First-principles data

| compound | space group | system | experiment | method | result |
|---|---|---|---|---|---|
| Ti2Ru3RhAl2 | P4/mmm | - | - | PBEsol | DOS within ~0.2 eV of E<sub>F</sub> 0.341 states/eV per atom |
| hexagonal close-packed rhenium | - | at 2.5 GPa | Re (hcp, P63/mmc) at ambient pressure: melting point 3170 °C | r2SCAN | DOS within ~0.2 eV of E<sub>F</sub> 0.796 states/eV per atom; ⟨v<sub>F</sub>⟩ 5.763 10⁵ m/s; temperature of fusion (T<sub>fus</sub>) 2950 K |
| CdSiN<sub>2</sub> | P-6m2, No. 187 | on the lattice of ZnSiN2 | - | r2SCAN | DOS within ~0.2 eV of E<sub>F</sub> 0.353 states/eV per atom; ⟨v<sub>F</sub>⟩ 3.908 10⁵ m/s |
| TiTaNi<sub>4</sub> | F-43m, No. 216 | - | - | PBE | DOS within ~0.2 eV of E<sub>F</sub> 1.368 states/eV per atom; spin polarisation of the electronic states near the Fermi level 15.83 %; largest local magnetic moment (spin contribution) 0.194 μB |
| Cu2CdSiO4 | P-3m1 | - | - | rVV10 | DOS within ~0.2 eV of E<sub>F</sub> 0.399 states/eV per atom; spin polarisation of the electronic states near the Fermi level -28.12 %; largest local magnetic moment (spin contribution) 0.123 μB |
| ordered Hf<sub>0.5</sub>Ti<sub>0.5</sub>B<sub>2</sub> | P6/mmm, No. 191 | - | - | LAK | DOS within ~0.2 eV of E<sub>F</sub> 0.118 states/eV per atom |
| Nb<sub>2</sub>Cu<sub>3</sub>Ag | R-3m, No. 166 | - | - | PBE | DOS within ~0.2 eV of E<sub>F</sub> 1.648 states/eV per atom |
| VTaSe<sub>4</sub> | P-6m2, No. 187 | -1.6% biaxial strain in the (0001) plane | - | PBEsol | DOS within ~0.2 eV of E<sub>F</sub> 0.645 states/eV per atom; spin polarisation of the electronic states near the Fermi level -16.98 %; largest local magnetic moment (spin contribution) 1.007 μB |